First-principles data

Q: What does r2SCAN meta-GGA give for the Li_i-Cu_Zn associate in wurtzite zinc oxide in P63mc (charge 0, Cs symmetry, local vibrational mode: the 3rd highest of 7)?
A: The fraction of the mode's kinetic energy on one O atom 2.13 Å from the defect Li atom is 0.52, the kinetic energy distribution (KED) fraction for one oxygen atom in the vicinity of the defect is 0.14, the kinetic energy distribution (KED) fraction for the Li atom in the defect is 0.13, the fraction of the mode's kinetic energy on an O atom 1.85 Å from the defect's Li (larger fraction of 2 such atoms) is 0.03 and the mode kinetic energy fraction on O at 1.85 Å from the defect Li atom (lower value of 2 such neighbors) is 0.02.

Task: estimate the r2SCAN meta-GGA result for the H_i-B_In associate in zinc-blende indium phosphide (charge +1, C3v symmetry, local vibrational mode: the 10th highest of 10, 2-fold degenerate, in a phonon gap).
Answer: kinetic energy fraction of the mode localised on the largest contributor of the 3 P neighbours at 1.97 Å from the defect B 0.22, kinetic energy fraction of the mode localized on the 2nd largest contributor of the 3 P neighbors at 1.97 Å from the defect B 0.22, fraction of the mode's kinetic energy on a P atom 1.97 Å from the defect's B atom (3rd largest fraction among 3 such atoms) 0.22 and kinetic energy distribution (KED) fraction for the B atom in the defect 0.11

Q: What does r2SCAN meta-GGA give for the F_i-B_Ga associate in α-gallium nitride (charge -1, C3v symmetry, local vibrational mode: the 6th highest of 7, 2-fold degenerate, in a phonon gap)?
A: The fraction of the mode's kinetic energy on an N atom 1.63 Å from the defect's B (larger fraction of 2 such atoms) is 0.21, the fraction of the mode's kinetic energy on one N atom 1.62 Å from the defect B atom is 0.21, the kinetic energy distribution (KED) fraction for the B atom in the defect is 0.19, the mode kinetic energy fraction on N at 1.63 Å from the defect B atom (lower value of 2 such neighbors) is 0.17 and the kinetic energy distribution (KED) fraction for the F atom in the defect is 0.02.

Q: What does r2SCAN meta-GGA give for the H_i-H_i associate in romarchite (tin monoxide) (charge 0, C4v symmetry, local vibrational mode: the 2nd highest of 3, mainly a rattling of the whole H2 molecule)?
A: The KE(H)/KE(mode) for one of the defect's two H atoms is 0.52, the E_kin(atom)/E_kin(mode) for the other of the two H atoms in the defect is 0.46 and the angle between the c axis and the displacement of one of the two H atoms in the defect is 1 °.

Q: What does r2SCAN meta-GGA give for the Sn_Ga-C_As associate in zinc-blende gallium arsenide (charge 0, C3v symmetry, local vibrational mode: the 2nd highest of 2, mainly a stretch of Sn-C)?
A: The kinetic energy distribution (KED) fraction for the C atom in the defect is 0.95, the fraction of the mode's kinetic energy on a Sn atom 2.22 Å from the defect's C atom is 0.03 and the angle between ⟨111⟩ and the displacement of the defect C atom is 1 °.

Q: What does r2SCAN meta-GGA give for B on C's site next to O on C's site in 3C-SiC in F-43m (3C polytype, charge +1, Cs symmetry, local vibrational mode: the only one, mainly a stretch of Si-B) (remark: may lie within the host's longitudinal optical band)?
A: The kinetic energy distribution (KED) fraction for the B atom in the defect is 0.62, the fraction of the mode's kinetic energy on a Si atom 1.85 Å from the defect's B atom is 0.13 and the angle between ⟨111⟩ and the displacement of the defect B atom is 26 °.

Task: estimate the r2SCAN meta-GGA result for the B_Al-B_Al associate in wurtzite aluminum nitride in P63mc (charge +1, C1 symmetry, local vibrational mode: the highest of 2).
Answer: modal KE fraction on the defect B with the smaller d_min(B–N) 0.59, highest single-atom kinetic energy fraction of the mode among 3 N neighbors at 1.53 Å from the defect B atom 0.13, fraction of the mode's kinetic energy on an N atom 1.53 Å from the defect's B (2nd largest fraction among 3 such atoms) 0.08, KE(N)/KE(mode) for N at 1.53 Å from defect B (3rd highest ratio of 3 such atoms) 0.03 and tilt of the oscillation direction away from the c-axis for the defect's boron with the smaller separation from its nearest nitrogen 80 °

Task: estimate the r2SCAN meta-GGA result for a vacancy of O next to interstitial H in rutile GeO2 in P42/mnm (charge +1, C2v symmetry, local vibrational mode: the 2nd highest of 3) (remark: the H fills the vacancy).
Answer: kinetic energy distribution (KED) fraction for the H atom in the defect 0.79 and angle of the mode eigenvector to the crystallographic c axis at the defect's hydrogen atom 6 °

Task: estimate the r2SCAN meta-GGA result for the O_i-As_Ge associate in germanium-I (at the measured lattice, charge +1, C1 symmetry, local vibrational mode: the highest of 2, an asymmetric Ge-O-Ge stretch).
Answer: kinetic energy distribution (KED) fraction for the O atom in the defect 0.91, fraction of the mode's kinetic energy on a Ge atom 1.76 Å from the defect's O atom 0.05, fraction of the mode's kinetic energy on a Ge atom 1.79 Å from the defect's O atom 0.04 and angle between ⟨111⟩ and the displacement of the defect O atom 2 °

Task: estimate the r2SCAN meta-GGA result for the H_i-Va_In associate in CuAu-I ordered In0.5Ga0.5As in P-4m2 (In and Ga in alternate (001) planes (the real alloy is mostly random), charge -1, Cs symmetry, local vibrational mode: the 3rd highest of 3, a bend or wag of H across its bond to As).
Answer: kinetic energy distribution (KED) fraction for the H atom in the defect 0.97, fraction of the mode's kinetic energy on one As atom 1.51 Å from the defect H atom 0.02 and angle of the mode eigenvector to the crystallographic c axis at the defect's hydrogen atom 32 °

Task: estimate the r2SCAN meta-GGA result for the H_i-P_Te associate in ZnTe (zinc telluride) in F-43m (charge 0, C3v symmetry, local vibrational mode: the 2nd highest of 7 found about its light atoms, a bend or wag of H across its bond to P, 2-fold degenerate) (remark: the defect has a further local mode, which wasn't calculated).
Answer: kinetic energy distribution (KED) fraction for the H atom in the defect 0.92 and kinetic energy distribution (KED) fraction for the P atom in the defect 0.07